Simulation summary

compound, system, functional, remark, result
gaseous HfCl4, 10 Pa in 100 Pa of N2, ωB97M-V//PBE0-D3(BJ), not checked against measurements, base-10 logarithm of the equilibrium fraction of formula units that are monomeric at 100 °C 0.0; base-10 logarithm of the equilibrium fraction of formula units that are monomeric at 200 °C 0.0; base-10 logarithm of the equilibrium fraction of formula units that are monomeric at 300 °C 0.0; base-10 logarithm of the equilibrium fraction of formula units that are monomeric at 400 °C 0.0
Al_5 supported on non-terminated Si(100) with a p(2×2) buckled-dimer structure, "lowest form found, unreacted with the surface", rev-vdW-DF2, the same calculation in r2SCAN+rVV10 missed its lab check; the flat form isn't level, "−E_form per atom of the adsorbed cluster, relative to isolated adatoms (positive = stable) 0.57 eV; E_(N−1) + E1 − EN (adsorbed clusters and isolated adatom) 1.27 eV; formation energy per atom relative to the bulk metal -0.17 eV; E_bind per atom, free-atom reference (positive = stable) 3.51 eV; dissociation energy into adsorbed 3-atom and 2-atom clusters 0.23 eV"